First-principles data

LiMnF3 in R3c by r2SCAN+U -> weak magnetisation μ0M 3.5 mT
MnSO4 in Cmcm by r2SCAN+U -> weak magnetisation μ0M 1.4 mT
Sr2CrRuO6 in P4/mcc by r2SCAN+U -> weak magnetisation μ0M 7.1 mT
MnSbO(BO3) in Pnma by r2SCAN+U -> weak magnetisation μ0M 2.0 mT
MnPoO3 in Pnma by r2SCAN+U -> weak magnetisation μ0M 25.6 mT
FeO3 in C2/m by r2SCAN+U -> weak magnetisation μ0M 30.8 mT